First-principles data

Q: What does r2SCAN ΔSCF on r2SCAN+rVV10 geometries give for an F atom (bonded to C of the surface) of reacted F2 (split into F (on Si) and CH3F (with CH3 from the slab, with no bond to the surface)) on amorphous SiO2 with 4.1 Si-CH3 per nm² (coverage 0.69 per nm²) (remark: not checked against measurements; one small patch, and a learned potential made the glass; other products may be lower)?
A: The F 1s core-level shift with respect to F bound to another F in gaseous F2 is -5.73 eV, the initial-state F 1s CLS vs F bonded to F in F2(g) is -4.15 eV and the core-hole relaxation part of ΔE_B(F 1s) w.r.t. F bound to a neighbouring F in gas-phase F2 is -1.58 eV.

Q: What does PBEsol ΔSCF on r2SCAN+rVV10 geometries give for an F atom (bonded to C; one of 6 alike) of intact adsorbed hexafluoroacetylacetone (enol) on am-InGaZnO4 with a surface OH concentration of 6.9 per nm² (coverage 0.86 × 10¹⁴ cm⁻²) (remark: not checked against measurements; one small patch, and a learned potential made the glass; the surface is metastable, as it has a lower form; at best metastable, as a reacted form is lower; a bond of the surface opens)?
A: The ΔBE(F 1s) relative to F in gas-phase hfacH with F–C bond length 1.35 Å is -1.33 eV.

Task: estimate the RPBE ΔSCF on r2SCAN+rVV10 geometries result for an F atom (bonded to Ti of the surface; one of 2 alike) of reacted F2 (split into 2 × F (on Ti)) on fully oxygen-covered TiN(111), with the O adatoms extending the N sublattice and a third of them carrying H (coverage 1.08 × 10¹⁴ cm⁻²) (remark: not checked against measurements; an idealized termination; other products may be lower).
Answer: F 1s binding energy plus the adsorbate-free surface's work function, minus the same level's binding energy for F bonded to F in gas-phase F2 -8.66 eV

Task: estimate the r2SCAN ΔSCF on r2SCAN+rVV10 geometries result for an F atom (bonded to Si; one of 2 alike) of intact adsorbed SiF2 on pristine Ru(0001) (coverage 0.99 × 10¹⁴ cm⁻²) (remark: not checked against measurements).
Answer: F 1s binding energy shift relative to F bonded to Si in gas-phase SiF2 (work function of the adsorbate-free surface added) -3.04 eV, F 1s XPS shift due to initial-state effects, relative to Si-bound F in SiF2 vapor, after adding the work function of the surface without adsorbate -0.43 eV and electronic relaxation part of the work-function-corrected fluorine 1s XPS shift vs. F attached to Si in SiF2 vapour (Φ of the adsorbate-free surface added) -2.61 eV